Simulation summary

(110) InMnTi2 surface (P4/mmm), slab thickness = 6.4 Å
functional: HSE06
work function: 4.67 eV

B-Ta2O5 (C2/c), (001) surface, 10.7 Å film
functional: PBEsol
ionization potential: 7.89 eV